compound & symmetry & functional & electron effective mass [electron masses] \\
\hline
Sc2MoO6 & I-42m & DFT-PBEsol & 2.45 \\